| compound | system | functional | remark | result |
|---|---|---|---|---|
| clean m-HfO$_{2}$(001) | surface Hf atom (bonded to 6 O, and to Cl of the adsorbate; 1.1 Å below the adsorbate-free surface's top heavy atom) beside intact adsorbed HfCl4, at a coverage of 0.95/nm² | PBEsol ΔSCF on r2SCAN+rVV10 geometries | its lab check passed, but had no case like this; the surface is metastable, as it has a lower form; partly dissociated, with a bond stretched by over 18%; its calibration, in a metal, may not carry over; a bond of the surface opens; less sure for a transition metal in a compound | BE(Hf 4f7/2) relative to E$_{vac}$ of the surface prior to adsorption (single-line experimental calibration) 21.90 eV |
| low-cristobalite SiO$_{2}$ (101) facet terminated by single silanols at 4.9/nm² | Hf atom (in C8H19HfN2O2; bonded to 2 N and 2 O, and to 2 O of the surface) of the adsorbed product of the step O-Hf(NEtMe)3* + AcOH → O-Hf(NEtMe)2(OAc)* + HNEtMe (earlier: Hf(NEtMe)4 binds at O-H and loses NEtMe as HNEtMe), at a coverage of 0.61/nm² | HSE06 ΔSCF on r2SCAN+rVV10 geometries | its lab check passed, but had no case like this; its calibration, in a metal, may not carry over; the product may have lower forms; less sure for a transition metal in a compound | BE(Hf 4f7/2) relative to E$_{vac}$ of the surface prior to adsorption (single-line experimental calibration) 21.14 eV |
| La$_{2}$O$_{3}$(0001) (hexagonal, hydroxylated, 10.0 OH/nm²) | Hf atom (in C7H11HfN; bonded to N and 5 C, and to 2 O of the surface) of the adsorbed product of the step O-H* + O-Hf(C5H5)(NMe2)2* → (O)2Hf(C5H5)(NMe2)* + HNMe2 (earlier: HfCp(NMe2)3 binds at O-H and loses NMe2 as HNMe2), at a coverage of 0.83/nm² | PBEsol ΔSCF on r2SCAN+rVV10 geometries | its lab check passed, but had no case like this; one of several forms of this termination; the surface is metastable, as it has a lower form; its calibration, in a metal, may not carry over; the product may have lower forms; a little less sure, as it converged slowly; less sure for a transition metal in a compound | BE(Hf 4f7/2) relative to E$_{vac}$ of the surface prior to adsorption (single-line experimental calibration) 18.99 eV |
| adsorbate-free Si(100) with buckled Si-Si dimers in a p(2×2) arrangement | Hf atom (bonded to 4 N, and to 2 Si of the surface) of intact adsorbed Hf(NEtMe)4, at a coverage of 0.42/nm² | r2SCAN ΔSCF on r2SCAN+rVV10 geometries | its lab check passed, but had no case like this; its calibration, in a metal, may not carry over; less sure, as electrons probably drifted into a level that the hole pulls down; less sure for a transition metal in a compound | BE(Hf 4f7/2) relative to E$_{vac}$ of the surface prior to adsorption (single-line experimental calibration) 21.15 eV |
| bare θ-TaN(0001), ending in Ta | Hf atom (in Cl2Hf; bonded to 2 Cl, and to 3 Ta of the surface) of reacted HfCl4 (split into Cl2Hf (on Ta) and 2 × Cl (on Ta)), at a coverage of 1.12/nm² | r2SCAN ΔSCF on r2SCAN+rVV10 geometries | its lab check passed, but had no case like this; the surface is metastable, as it has a lower form; its calibration, in a metal, may not carry over; other products may be lower; less sure for a transition metal in a compound | Hf 4f7/2 BE (vs. E$_{F}$, one-point calibration to experiment) 14.75 eV |
| GaN(10-10), with one F on each top Ga and one H on each top N | Hf atom (in C8H25HfN4; bonded to 4 N, and to 2 F of the surface) of reacted Hf(NMe2)4 (turned into C8H25HfN4 (with H from the slab, on F)), at a coverage of 1.01/nm² | HSE06 ΔSCF on r2SCAN+rVV10 geometries | its lab check passed, but had no case like this; its calibration, in a metal, may not carry over; other products may be lower; less sure for a transition metal in a compound | BE(Hf 4f7/2) relative to E$_{vac}$ of the surface prior to adsorption (single-line experimental calibration) 21.89 eV |
| clean (001)-oriented C54 TiSi$_{2}$ surface | Hf atom (in C6H18HfN3; bonded to 3 N, and to 2 Si of the surface) of reacted HfCp(NMe2)3 (split into C6H18HfN3 (on Si and Ti) and C5H5 (on Ti)), at a coverage of 0.64/nm² | RPBE ΔSCF on r2SCAN+rVV10 geometries | its lab check passed, but had no case like this; the thin slab distorts; the surface is metastable, as it has a lower form; its calibration, in a metal, may not carry over; other products may be lower; less sure for a transition metal in a compound | Hf 4f7/2 BE (vs. E$_{F}$, one-point calibration to experiment) 14.78 eV |
| bare Ta(110) | Hf atom (in Cl3Hf; bonded to 3 Cl, and to 3 Ta of the surface) of the adsorbed product of the step HfCl4 → HfCl3* + Cl*, coverage 0.81 per nm² | RPBE ΔSCF on r2SCAN+rVV10 geometries | its lab check passed, but had no case like this; its calibration, in a metal, may not carry over; the product may have lower forms; less sure for a transition metal in a compound | Hf 4f7/2 BE (vs. E$_{F}$, one-point calibration to experiment) 15.01 eV |